Q: What does HSE06 at r2SCAN's lattice give for the N-La pair (N$_\text{O}$–La$_\text{Hf}$) in ordered Hf$_{0.5}$Zr$_{0.5}$O$_2$ in Pc (polar orthorhombic phase, alternating Hf and Zr (001) planes, +2 charge state, 4-fold coordinated O site, C1 symmetry)?
A: The average N–O bond length over 2 bonds to the defect N is 1.420 Å.